First-principles data

r2SCAN gives an O atom (neighbours Ga at 1.86 Å (which has 4 O), Ga at 1.86 Å (3 O), Ga at 1.90 Å (4 O); 3.14 Å from the defect) at an O vacancy holding one H (charge 0; as H on metal; the missing O was bonded to 3 Ga; nearest metals Ga at 1.6 Å, Ga at 1.8 Å, Ga at 2.0 Å, Ga at 3.2 Å and Ga at 3.4 Å) in Ga₂O₃ in the amorphous state (remark: a learned potential made the glass; this form is never the stable one in HSE06) a net s spin on the atom (in its PAW sphere) of 0.007 electrons and a net p spin on the atom (in its PAW sphere) of 0.041 electrons. r2SCAN predicts that an O atom (neighbours Ga at 1.83 Å (which has 4 O), Ga at 1.90 Å (3 O), In at 2.27 Å (6 O); 4.88 Å from the defect) at an O vacancy holding one H (charge 0; as H on metal; the missing O was bonded to 2 Ga and 1 Zn; nearest metals Ga at 1.9 Å, Zn at 2.5 Å, Ga at 2.9 Å, Ga at 3.0 Å and In at 3.6 Å) in InGaZnO₄ in the amorphous state (remark: a learned potential made the glass; this form is never the stable one in HSE06) has a net s spin on the atom (in its PAW sphere) of 0.003 electrons and a net p spin on the atom (in its PAW sphere) of 0.058 electrons. r2SCAN predicts that a Ga atom (neighbours O at 1.82, 1.83, 1.88 and 1.92 Å; nearest metal Ga at 3.08 Å; 2.44 Å from the defect) at interstitial H (charge 0; as H on metal; nearest metals In at 2.3 Å, Ga at 2.3 Å, In at 2.4 Å, Ga at 2.4 Å and Ga at 2.9 Å) in amorphous In-Ga-Zn oxide (In:Ga:Zn = 2:2:1) (remark: a learned potential made the glass; this form is never the stable one in HSE06) has a net s spin on the atom (in its PAW sphere) of -0.003 electrons, a net p spin on the atom (in its PAW sphere) of -0.004 electrons and a net d spin on the atom (in its PAW sphere) of -0.001 electrons. r2SCAN predicts that a Ga atom (neighbours O at 1.85, 1.85 and 1.86 Å; nearest metal Zn at 3.06 Å; 1.83 Å from the defect) with the most spin in its sphere at an O vacancy (charge +1; the missing O was bonded to 1 In, 2 Ga and 1 Zn; nearest metals Ga at 1.8 Å, In at 2.4 Å, Ga at 2.4 Å, Zn at 2.4 Å and Ga at 3.5 Å) in amorphous mixed oxide of indium, gallium and zinc in the atomic proportions 1:2:1 (remark: a learned potential made the glass; this form is never the stable one in HSE06) has a net s spin on the atom (in its PAW sphere) of 0.107 electrons, a net p spin on the atom (in its PAW sphere) of 0.109 electrons and a net d spin on the atom (in its PAW sphere) of 0.006 electrons. HSE06 on r2SCAN geometries gives an H atom (neighbours Zn at 1.68 Å (which has 3 O), Ga at 1.73 Å (3 O); nearest O at 2.58 and 2.83 Å) at an O vacancy holding one H (charge 0; as H on metal; the missing O was bonded to 2 Ga and 1 Zn; nearest metals Ga at 1.6 Å, Ga at 1.9 Å, Zn at 2.2 Å, Ga at 3.2 Å and Ga at 3.3 Å) in amorphous In-Ga-Zn oxide (In:Ga:Zn = 1:3:2) (remark: a learned potential made the glass; this form is never the stable one in HSE06) a net s spin on the atom (in its PAW sphere) of 0.056 electrons. HSE06 on r2SCAN geometries predicts that a Zn atom (neighbours O at 1.96, 2.01, 2.15, 2.20 and 2.41 Å; H at 1.81 Å; nearest metal Zn at 2.82 Å; 1.81 Å from the defect) at interstitial H (charge 0; as H on metal; nearest metals Zn at 1.8 Å, Zn at 1.8 Å, Ga at 2.9 Å, Ga at 2.9 Å and Zn at 3.2 Å) in amorphous mixed oxide of indium, gallium and zinc in the atomic proportions 1:3:6 (remark: a learned potential made the glass; the structure isn't a minimum in HSE06; this form is never the stable one in HSE06) has a net s spin on the atom (in its PAW sphere) of -0.003 electrons, a net p spin on the atom (in its PAW sphere) of 0.013 electrons and a net d spin on the atom (in its PAW sphere) of 0.041 electrons. r2SCAN predicts that a Zn atom (neighbours O at 1.89, 1.93 and 2.03 Å; H at 1.66 Å; nearest metal Zn at 2.90 Å; 1.66 Å from the defect) at interstitial H (charge 0; as H on metal; nearest metals Zn at 1.7 Å, Zn at 1.8 Å, Zn at 2.5 Å, Zn at 3.1 Å and In at 3.3 Å) in a-InZnO (In:Zn = 1:2) (remark: a learned potential made the glass; the structure isn't a minimum in HSE06; this form is never the stable one in HSE06) has a net s spin on the atom (in its PAW sphere) of -0.001 electrons, a net p spin on the atom (in its PAW sphere) of 0.018 electrons and a net d spin on the atom (in its PAW sphere) of 0.034 electrons. r2SCAN predicts that an In atom (neighbours O at 2.08, 2.11, 2.18, 2.18 and 2.35 Å; H at 2.00 Å; nearest metal Ga at 3.08 Å; 2.0 Å from the defect) at an O vacancy holding two H (charge +1; as two H on metals; the missing O was bonded to 1 In and 3 Ga; nearest metals Ga at 2.1 Å, Ga at 2.3 Å, In at 2.3 Å, Ga at 2.9 Å and In at 3.6 Å) in a-InGaO (In:Ga = 1:5) (remark: a learned potential made the glass; the structure isn't a minimum in HSE06; this form is never the stable one in HSE06) has a net s spin on the atom (in its PAW sphere) of 0.001 electrons, a net p spin on the atom (in its PAW sphere) of 0.000 electrons and a net d spin on the atom (in its PAW sphere) of 0.001 electrons.